monoclinic LiCo$_2$O$_4$ (P2/m); r2SCAN+U; computed direct band gap: 1.43 eV
Li2PtNbO2 (P-6m2); PBEsol; magnetic moment per atom: 0.00 μB per atom
trigonal K$_2$Lu$_3$Zn$_5$Ge$_5$ (P3m1); r2SCAN, from the Fermi surface; mean plasma frequency: 2.75 eV
rhombohedral magnesium metagermanate (MgGeO$_3$) (R$\bar{3}$c); a calculation of effective masses (r2SCAN on HSE06's structure, without spin-orbit coupling); direction-averaged hole mass: 1.92 mₑ; DOS effective mass of electrons m$_{de}$: 0.39 mₑ; minimum directional electron effective mass: 0.34 mₑ; electron effective mass in the heaviest direction: 0.43 mₑ; splitting between the lowest and next conduction bands at the conduction band minimum: 3.88 eV; density of states effective mass of holes m$_{dh}$: 6.32 mₑ